DFT results

* rutile titanium dioxide(100) surface (P4_2/mnm, No. 136), 13.9 Å thick layer: HSE06 EA 4.93 eV; vs experiment: TiO2 (rutile, P42/mnm): electron affinity 4 eV (single crystal, derived from Au barrier height, assuming effective mass 9 m0, Au Schottky barrier)